First-principles data

compound & space group & case & theory & remark & result \\
\hline
C vacancy with added H near the interface of nitrided SiO2 on the polar faces of 4H-SiC & - & 3.8 Å into the 4H-SiC from interface 1, the Si face, (0001), of 4H-SiC against nitrided SiO2 & HSE & one site in one model & spin-only total magnetic moment of the supercell, charge state +2 1 Bohr magnetons; nearest-neighbour distance of the H atom (H–Si), q = +2 1.560 angstrom; IAO charge on the hydrogen atom (q = +2) -0.17 e; max. Hirshfeld spin per atom (Si, q = +2) 0.22 Bohr magnetons \\
Ge dangling bond (backed by two Si and one Ge) with N in place of the Ge near the interface of SiO2 on relaxed Si0.5Ge0.5(001) & - & 0.9 Å into the Si0.5Ge0.5 from interface 1 & HISS & one site in one model; one charge is only metastable; the same calculation in HSE06 missed its lab check & Fermi level position above the Si$_{0.5}$Ge$_{0.5}$ VBM where the stable charge state changes between 0 and -1 1.27 eV; Fermi level position above the Si$_{0.5}$Ge$_{0.5}$ VBM where the stable charge state changes between 0 and -2 1.26 eV; Fermi level position above the Si$_{0.5}$Ge$_{0.5}$ VBM where the stable charge state changes between -1 and -2 1.25 eV \\
low-cristobalite SiO$_{2}$(101) with 4.9 single silanol groups per square nanometre & - & reaction O-Cu(acac)* + H2 → O-CuH* + Hacac (co-reactant's ligand exchange; following O-H* + Cu(acac)2 → O-Cu(acac)* + Hacac; the grafted Cu is bonded to one O of the surface), 1.63 nm² cell & ωB97M-V//r2SCAN+rVV10 & r2SCAN+rVV10 missed its lab check on barriers & E$_{a}$ from the adsorbed state 1.32 eV; energy of the transition state above the separated reactants 1.22 eV; reverse barrier height with respect to the products in their adsorbed state 0.81 eV; energetic span of the reaction path, desorption included (largest rise from any state to a later one) 1.63 eV \\
gaseous HfCl2F2 & - & - & ωB97X-D3(BJ) & - & molecular dipole moment 0.01 D \\
a-InGaZnO$_{4}$ (cooling rate 270 K/ps) & - & O atom (neighbours Zn at 1.86 Å (which has 3 O), Ga at 1.92 Å (4 O), Zn at 2.14 Å (5 O), In at 2.27 Å (5 O); 3.47 Å from the defect) at an O vacancy (charge +2; the missing O was bonded to 1 In and 2 Zn; nearest metals Zn at 2.6 Å, Zn at 2.7 Å, In at 3.1 Å, Zn at 3.5 Å and Ga at 3.6 Å) & LAK with a full core hole on r2SCAN geometries & such values missed their lab check; a learned potential made the glass; includes a lasting rearrangement of the glass & O K-edge XAS onset shift vs. the same atom in the defect-free structure -0.17 eV; O K-edge absorption centroid shift relative to the same atom without the defect 0.07 eV \\
cubic BN & - & Mg-C pair (Mg$_{\mathrm{B}}$–C$_{\mathrm{N}}$), charge -1, spin 1/2, about C3v symmetry, nucleus: Mg with 3 N at 1.83 Å and 1 C at 1.88 Å, part of the defect, 1.88 Å from the atom with the most spin & HSE & the isotropic part lacks core polarization & ²⁵Mg principal hyperfine coupling constant of smallest magnitude -29.7 MHz; ²⁵Mg A-tensor eigenvalue ranked second by absolute value -29.7 MHz; largest-magnitude principal value of the ²⁵Mg hyperfine tensor -50.5 MHz \\
GaSb & F-43m & O substituting for Sb at the Sb core of a 90° Shockley partial, Burgers vector 1/6⟨112⟩, line along ⟨110⟩, glide plane (111), core structure: glide set, with the double-period reconstruction, one defect per 17.3 Å of line & dielectric-dependent r2SCAN hybrid on r2SCAN geometries & the same calculation in r2SCAN missed its lab check in Si; includes the potential of a charged line, which depends on the cell; an electronic state is unsure & binding energy to the dislocation in charge state -1 (positive = attractive) 1.93 eV \\
individual sodium atom on otherwise adsorbate-free silicon (100) with rows of buckled dimers forming a p(2×2) structure & - & - & GGA-PBEsol & the same calculation in r2SCAN+rVV10 missed its lab check on barriers; probably depends on the cell's size & adatom migration barrier for hopping in the most favourable direction 0.221 eV; second-lowest directional hopping barrier for surface diffusion 0.358 eV \\
antiparallel bilayer of GaSe-type InS in AbbA CbbC stacking & - & sites lettered from the bottom, anions in capitals & rev-vdW-DF2 & not checked against measurements & computed band gap 1.25 eV \\
Co_5 on TiN(111) capped by a full O layer in the would-be N positions, one third of it H-covered & - & unreacted with the surface & r2SCAN+rVV10 & this method missed its lab check; a larger cell may hold a lower, longer shape; rests on an intact structure that is metastable against reacting with the surface; an idealized termination; the flat form isn't level & E$_{upright}$/heaped − E$_{flat}$ -0.07 eV \\
AlCpCl adsorbed on Al/Cu-terminated η2-CuAl(001) (axes b < c < a) & - & - & optB88-vdW//rev-vdW-DF2 & the same calculation in rev-vdW-DF2 missed its lab check & formation energy referenced to solid Al and gas-phase CH$_{4}$, HCl and H$_{2}$ 3.33 eV \\
monoclinic Ga$_{2}$O$_{3}$ & - & Se atom occupying an O lattice site, charge +1, spin 1/2, on the O site with 3 Ga at a mean 1.91 Å, about C1 symmetry, nucleus: O with 4 Ga at 1.88 to 2.14 Å, 2.98 Å from the atom with the most spin & r2SCAN on HSE06 geometries & this charge is never the stable one & nuclear quadrupole coupling constant of ¹⁷O -1.92 MHz; net spin within the atom's Voronoi cell 0.032 electrons \\
Ti & P6$_{3}$/mmc & free-standing (0001) slab, 3.94 nm thick,, 17 atomic layers, 300 K, current along [11-20], by projection on atomic spheres & r²SCAN & magnetic here, unlike the bulk, perhaps spuriously; functionals differ widely on its moments & fraction of the ballistic conductance carried by layer 1 from the top 5.6 %; fraction of the ballistic conductance carried by layer 2 from the top 5.6 %; fraction of the ballistic conductance carried by layer 3 from the top 6.0 %; fraction of the ballistic conductance carried by layer 4 from the top 5.7 %; fraction of the ballistic conductance carried by layer 5 from the top 6.2 %; fraction of the ballistic conductance carried by layer 6 from the top 6.1 % \\
hydroxylated wurtzite ZnO(0001), with 5.6 bridging OH per nm² & - & surface Zn atom (bonded to 3 O, and to N of the adsorbate; 1.2 Å below the adsorbate-free surface's top heavy atom) beside the adsorbed product of the step O-H* + SnMe(NMe2)3 → O-SnMe(NMe2)2* + HNMe2, coverage 0.92 per nm² & PBEsol ΔSCF on r2SCAN+rVV10 geometries & its lab check passed, but had no case like this; the slab has an unscreened polarization field; the slab's own field lowers the top's lines by roughly 0.2 eV against the substrate's; its calibration, in a metal, may not carry over; the product may have lower forms & Zn 2p3/2 core-level binding energy (CLBE, from the surface's pre-adsorption vacuum level, aligned to one measured peak) 1024.10 eV \\
Si4O5N2 on Si(001) & - & N atom (bonded to 2 Si at 1.61 Å with an angle of 157°; 3.7 Å from the defect's centre; 1.7 Å into the amorphous Si4O5N2 from the interface) at an N vacancy (charge -1; 1.6 Å into the amorphous Si4O5N2 from the interface) in a stack & HSE06 ΔSCF & atoms' shifts narrowly missed their lab check; one small model of the interface & ΔBE(N 1s) vs. the interior mean of defect-free amorphous Si$_{4}$O$_{5}$N$_{2}$ -3.46 eV \\
Si–O bond cleavage in Si(OH)$_{3}$-OH by H2O in the aqueous phase & - & 1 further explicit water, in pure water, associative path & LC-ωPBE-D3(BJ)/SMD//B3LYP-D4 & this method missed its lab check & Gibbs free energy of the reactant complex relative to the separated reactants at 25 °C 14.7 kJ mol⁻¹; free energy of the Si–O bond-forming transition state TS1 relative to the isolated reactants at 25 °C 70.1 kJ mol⁻¹; ΔG(INT) vs. separated reactants (adduct, 25 °C) 63.8 kJ mol⁻¹; ΔG‡ of TS2 (Si–O scission with 2 H transfers, 25 °C) measured from the separated reactants 105.1 kJ mol⁻¹; ΔG of the product complex vs. separated reactants (25 °C) 15.0 kJ mol⁻¹ \\
Sr-doped polar orthorhombic Hf$_{0.5}$Zr$_{0.5}$O$_{2}$ (Pca2₁) with Sr on 3.12% of cation sites and charge-compensating vacancies on 1.56% of O sites & - & clamped to the polar phase's (001) plane at +2% biaxial strain, in its own lowest orientation, one quasi-random Zr16Hf15SrO63 cell & DFT-LDA & not checked against measurements & energy referenced to the polar Pca21 film -14.1 meV per formula unit \\
amorphous In-Zn oxide (In:Zn = 1:3) & - & Zn atom (neighbours O at 2.01, 2.04, 2.05 and 2.13 Å; H at 1.76 Å; nearest metal Zn at 2.78 Å; 1.76 Å from the defect) at an O vacancy holding one H (charge +1; as H on metal; the missing O was bonded to 1 In and 3 Zn; nearest metals Zn at 1.8 Å, Zn at 2.0 Å, In at 2.4 Å, Zn at 2.5 Å and Zn at 3.0 Å) & LAK ΔSCF on r2SCAN geometries & not checked against measurements; a learned potential made the glass; without the cell's charged background, about 0.2 eV higher per unit of positive charge & Zn 2p BE shift vs. mean Zn BE of the defect-free film 0.12 eV \\
F-terminated Ge(111) with one F per top-layer Ge atom & - & etch step (*Ge)3GeF + H2O(g) → (*Ge)3Ge(OH) + HF(g) (H2O replacing F), 1.25 nm² cell & RPBE//r2SCAN+rVV10 & r2SCAN+rVV10 missed its lab check on barriers & E$_{a}$ from the adsorbed state 0.63 eV; ΔE$_{TS}$ (relative to the separated reactants) 0.66 eV; energy barrier of the back reaction from the adsorbed products 0.42 eV; effective barrier including desorption, defined as the largest rise from any state to a later state 0.66 eV \\
the reaction CH3CHCH* → CH2CHCH* + H* on Al-terminated Ni2Al3(10-11) & - & - & optB88-vdW//rev-vdW-DF2 & the same calculation in rev-vdW-DF2 missed its lab check & reaction barrier measured from the adsorbed reactant 1.13 eV \\
aqueous-phase scission of the aluminum–oxygen bond in AlF$_{2}$(H$_{2}$O)-OAl(OH)$_{2}$(H$_{2}$O) (a molecular model for Al$_{2}$O$_{3}$) by HF & - & 3 further explicit waters, etchant at 1 mol/L, a path on which the metal first binds the new group & PBE0-D3(BJ)/SMD//B3LYP-D4 & this method missed its lab check; includes the metal's uptake of water; the metal may hold too few waters; forms with a further bridge, which can be much lower, were left out & Gibbs free energy of the reactant complex relative to the separated reactants at 25 °C -29.8 kJ mol⁻¹; free energy of the Al–F bond-forming transition state TS1 relative to the isolated reactants at 25 °C 3.3 kJ mol⁻¹; ΔG of TS2 vs. separated reactants (Al–O cleavage, 25 °C) -6.0 kJ mol⁻¹; ΔG of the product complex vs. separated reactants (25 °C) -26.3 kJ mol⁻¹ \\
SiH(CH$_{3}$)$_{3}$* → Si(CH$_{3}$)$_{3}$* + H* on Ir(111) precovered with 7.8 CH$_{3}$/nm² & - & 1.03 nm² cell & harmonic transition-state theory on r2SCAN+rVV10//rev-vdW-DF2 & the same calculation in rev-vdW-DF2 missed its lab check on clean surfaces' barriers; the barrier may be too high, as the path starts above the reactants' lowest state; the layer rearranges into a higher form than its reference, and a lower one may exist; may be too fast, as any rise to the separated fragments isn't counted & log10 of the forward rate constant in s⁻¹ at 200 °C -3.2; log10 of the forward rate constant in s⁻¹ at 300 °C -1.0; log10 of the forward rate constant in s⁻¹ at 400 °C 0.5; log10 of the probability of reaction per impinging gas molecule at 300 °C, provided the layer does not block it -13.6 \\
interstitial H near the interface of orthorhombic HfO2(100) on amorphous SiO2 & - & 6.4 Å into the amorphous SiO2 from interface 1, bonded to 1 O at charge +1, bonded to 1 Si at charge -1, Fermi level at the VBM of orthorhombic HfO2, against H2 molecules & r²SCAN & one site in one model; its depth differs with its charge; not checked against measurements & defect formation energy in charge state -1 5.13 eV \\
Si(OH)F$_{2}$–OSiH$_{3}$ + H2O (aqueous Si–O cleavage, SiO$_{2}$ cluster model) & - & no further explicit waters, etchant at 1 mol/L, associative path & ωB97M-V/SMD//B3LYP-D4 & this method missed its lab check & Gibbs free energy of the reactant complex relative to the separated reactants at 25 °C 2.7 kJ mol⁻¹; free energy of the Si–O bond-forming transition state TS1 relative to the isolated reactants at 25 °C 30.3 kJ mol⁻¹; ΔG(INT) vs. separated reactants (adduct, 25 °C) 28.9 kJ mol⁻¹; Gibbs free energy ΔG at 25 °C of the second transition state, in which the Si–O bond breaks and H is transferred, referenced to infinitely separated reactants 120.7 kJ mol⁻¹; ΔG of the product complex vs. separated reactants (25 °C) 21.7 kJ mol⁻¹ \\
Ti$_{2}$AlC & P6$_{3}$/mmc & Ar$_{\mathrm{i}}$ diffusion, on the way Ar takes a site of Al and pushes that atom out, at the highest saddle for diffusion in three dimensions, Ar next to 3 Ti and 1 C and 3 Al, host C displaced off the lattice sites & r²SCAN & - & d$_{min}$(Ar-Ti) 2.19 angstrom; d$_{min}$(Ar-C) 2.60 angstrom; d$_{min}$(Ar-Al) 2.75 angstrom; d(Ar–V_C) with the vacancy at the nearest ideal C site 1.74 angstrom; argon hopping distance 2.33 angstrom \\
interstitial H in amorphous SnO2 & - & - & DD-PBE0 & a learned potential made the glass; not checked against measurements; leaves out levels buried in the valence band; some of its traps are shallow in r2SCAN, and may ionise in a larger cell & standard deviation over sites of the occupied Kohn-Sham defect level, charge -1, hydroxyl beside two trapped electrons 0.52 eV \\
RhSi & Pnma & interstitial Mo & PBEsol on r2SCAN geometries & not checked against measurements; it pushes an atom of Rh off its site & heat of solution of Mo from bulk molybdenum 4.28 eV \\
Sn/Ag(100), single adatom at a close-packed step & - & - & transition-state theory on PBEsol with r2SCAN+rVV10's prefactor & the same calculation in r2SCAN+rVV10 missed its lab check on barriers; the prefactor is assumed, and may be tenfold off & push-out rate per path for descending the step at 25 °C 970000 s⁻¹; push-out rate per path for descending the step at 100 °C 1.8e+07 s⁻¹; push-out rate per path for descending the step at 250 °C 5.3e+08 s⁻¹; push-out rate per path for descending the step at 400 °C 3.4e+09 s⁻¹ \\
short-circuited W(110)/Hf$_{0.5}$Zr$_{0.5}$O$_{2}$(001)/W(110) capacitor with a polar Pca2_1 film & - & 8 cation planes thick, ordered alloy, bcc W strained to fit the film, abrupt single-domain model, polarization counted from cubic fluorite, with 1/2 F added for each outermost cation at its top interface & PBEsol on r2SCAN+rVV10 geometries & not checked against measurements; such voltages were far off in lab checks, mostly with the wrong sign & V$_{built}$-in (top-electrode minus bottom-electrode electron barrier, zero electric displacement) -0.04 V \\
4H-SiC & - & P-Mg pair (P$_{\mathrm{C}}$–Mg$_{\mathrm{Si}}$), 4H polytype, charge 0, Cs but nearly C3v symmetry & PBEsol at r2SCAN's lattice & - & average Mg–C bond length over 2 bonds to the defect Mg 2.045 angstrom \\
clean hexagonal La$_{2}$O$_{3}$(0001) & - & surface O atom (bonded to H and 3 La; 0.5 Å above the adsorbate-free surface's top heavy atom) beside reacted EtSH (split into C2H5S (on La) and H (on O)), coverage 0.83 per nm² & r2SCAN ΔSCF on r2SCAN+rVV10 geometries & its lab check passed, but had no case like this; other products may be lower; a little less sure, as it converged slowly & O 1s core-level binding energy (CLBE, from the surface's pre-adsorption vacuum level, aligned to one measured peak) 536.06 eV \\
the product complex of the gas-phase protolysis Sb(N(CH3)2)3 + CH3OH → Sb(N(CH3)2)2(CH3O) + HN(CH3)2 & - & singlet & PW6B95-D3(BJ)//ωB97X-D3(BJ) & not checked against measurements & H(298 K) − ΣH(free reactants, 298 K) -58.3 kJ mol⁻¹ \\